Simulation summary

AgIn(SO4)2 (space group C2/m), Ag on In's site by HSE06 hybrid DFT (remark: further charges may be stable) -> double acceptor level (−/2−) above Ev 1.83 eV, double acceptor level (−/2−) below Ec 2.48 eV
triclinic AgP15 (silver phosphide) (space group P-1, #2), point defect Se_{P}, Wyck. 2i, x/a = 0.37, y/b = 0.55, z/c = 0.63 by r2SCAN+rVV10 with HSE06 band edges -> number of singly occupied orbitals in the +1 charge state 0.00, number of singly occupied orbitals in the 0 charge state 1, number of singly occupied orbitals in the -1 charge state 0.00
rhombohedral AgCoS2 (silver cobalt sulfide) (space group R-3m, #166), (01-15) slab, terminated by a half-occupied layer of Ag, with S beneath, from the bulk band edges by r2SCAN meta-GGA -> electron affinity χ 4.7 eV
NdOs4P12 (space group Im-3), (100) surface, ending in NdP4 over 4 P by r2SCAN meta-GGA -> vacuum work function 4.5 eV
α-Al2O3 (space group R-3c), N on O's site next to Zn on Al's site by PBE0 -> binding energy (positive if bound) for N_{O}^{2+} + Zn_{Al}^{0} → (N_{O}–Zn_{Al})^{2+} 2.17 eV, binding energy (positive if bound) for N_{O}^{+} + Zn_{Al}^{-} → (N_{O}–Zn_{Al})^{0} 0.97 eV, binding energy (positive if bound) for N_{O}^{0} + Zn_{Al}^{-} → (N_{O}–Zn_{Al})^{-} 0.19 eV, binding energy (positive if bound) for N_{O}^{-} + Zn_{Al}^{-} → (N_{O}–Zn_{Al})^{2-} -0.65 eV
monoclinic Zr8C3N2 (0 0 1) surface (space group C2/m, #12), terminated by a half-occupied layer of C, with 4 Zr beneath by r2SCAN meta-GGA -> displacement of surface carbon atoms away from the middle of the slab -0.28 Å
wurtz-stannite AgCd2GaSe4 (space group Pmn21), (010) surface, ending in Se over Ag, from the bulk band edges by HSE06 hybrid DFT -> IP 6.4 eV
tetragonal ZnAl2GeN4 (space group I-42m, #121), point defect Al_{Ge} by r2SCAN with HSE06 band edges (remark: further charges may be stable) -> number of singly occupied orbitals in the 0 charge state 1, number of singly occupied orbitals in the -1 charge state 0.00
C8H16FeN4Na2O4S2 (space group P21/c), (10-1) surface, ending in 2 H (out of 3 H) over CH, half a plane of H6O4N2, S, CN, C2H, 3 H, Na2Fe, H (out of 3 H) and CH, from the bulk band edges by r2SCAN+rVV10 -> IP 5.2 eV
In2Se2S (space group I41md), Ho on In's site by r2SCAN+rVV10 with HSE06 band edges (remark: 4f levels left out) -> donor level (+/0) above Ev 0.28 eV, donor level (+/0) below Ec 2.07 eV, transition level (0/2−) above Ev 2.07 eV, transition level (0/2−) below Ec 0.28 eV
rhombohedral Ni4Al3Ge (nickel aluminum germanide) (space group R3, #146), (01-12) slab, Ge-terminated, with NiAl beneath by r2SCAN meta-GGA -> vacuum work function 4.9 eV
orthorhombic BaNd2NiO5 (barium neodymium nickel oxide) (space group Immm, #71), (1 0 0) slab, BaNd2NiO5-terminated, with BaNd2NiO5 beneath, from the bulk band edges by r2SCAN+U (remark: 4f levels left out) -> IP 3.9 eV
wurtzite BeO (space group P63mc), B on Be's site next to F on O's site by HSE06 hybrid DFT (remark: B_Be–F_O can rearrange into a lower defect) -> magnetic moment (q = +2) 0 μB, magnetic moment (q = +1) 1 μB, magnetic moment (q = 0) 0 μB, magnetic moment (q = -1) 1 μB, magnetic moment (q = -2) 0 μB
cubic Sr6TiO8 (strontium titanium oxide) (space group Fm-3m, #225), point defect Sr_{i} by r2SCAN with HSE06 band edges (remark: further charges may be stable) -> ZPL for capture of a valence-band hole (initial charge state +1) 3.39 eV, Franck–Condon shift for hole capture at charge +1 1.18 eV, mean phonon energy Eph for capture of a hole by the +1 charge state 55 meV, lower bound to the Huang-Rhys S factor for hole capture at a centre in charge state +1 21.5, classical barrier for nonradiative hole capture in charge state +1 1.04 eV, vertical emission energy for radiative hole capture by the +1 state 2.21 eV
orthorhombic Mg2OSe (space group Pmmn, #59), point defect V_{Se} by r2SCAN with HSE06 band edges -> zero-phonon line (ZPL) for electron capture at q = +2 1.85 eV, relaxation energy for electron capture in charge state +2 0.68 eV, mean phonon energy ħω for electron capture at q = +2 40 meV, lower-bound estimate of the Huang–Rhys parameter S for electron trapping in charge state +2 16.9, classical electron capture barrier ΔEb (initial charge +2) 0.50 eV, luminescence band maximum for radiative capture of an electron by the defect with charge +2 1.17 eV
low-BaSi2O5, point defect P_{Si}, at the chemical potential limit most favorable to the defect by r2SCAN with HSE06 band edges -> defect formation energy at mid-gap 0.60 eV
tetragonal La3Ni2B2N3 (space group I4/mmm, #139), neutral point defect V_{N}, 2b site (0, 0, 0.5), under N-rich conditions by r2SCAN meta-GGA -> formation enthalpy 2.9 eV
orthorhombic BaNiO2 (barium nickel oxide) (space group Cmcm, #63), point defect C_{O} by r2SCAN with HSE06 band edges (remark: further charges may be stable) -> ZPL for capture of a valence-band hole (initial charge state -1) 1.59 eV, Franck–Condon shift for hole capture at charge -1 0.48 eV, mean phonon energy Eph for capture of a hole by the -1 charge state 61 meV, lower bound to the Huang-Rhys S factor for hole capture at a centre in charge state -1 7.8, classical barrier for nonradiative hole capture in charge state -1 0.65 eV, vertical emission energy for radiative hole capture by the -1 state 1.11 eV
CuAl3As2Se2 (space group P-4m2), Se vacancy by DD-RSH-CAM -> transition level (2+/0) above Ev 0.93 eV, transition level (2+/0) below Ec 1.51 eV, acceptor level (0/−) above Ev 1.40 eV, acceptor level (0/−) below Ec 1.04 eV, double acceptor level (−/2−) above Ev 1.90 eV, double acceptor level (−/2−) below Ec 0.53 eV
Ca2ZnAl3 (space group Cm), (001) surface, ending in CaAl over Al by r2SCAN meta-GGA -> vacuum work function 3.1 eV
triclinic La6RhGe2S14 (0 0 1) surface (space group P1, #1), S-terminated, with S and La beneath, from the bulk band edges by HSE06 hybrid DFT -> IP 5.5 eV
orthorhombic SiS2, point defect H_{i} by r2SCAN+rVV10 with HSE06 band edges -> zero-phonon line (ZPL) for electron capture at q = 0 2.07 eV, relaxation energy for electron capture in charge state 0 2.08 eV
trigonal ordered Ge0.5Si0.5O2 (01-11) surface (space group P3121, #152), terminated by a half-occupied layer of GeO2, with GeO2 and Si beneath, from the bulk band edges by r2SCAN meta-GGA -> IP 8.6 eV
Mg2TiIr5B2 (space group P4/mbm), neutral B vacancy, B-rich by r2SCAN meta-GGA -> formation enthalpy 1.8 eV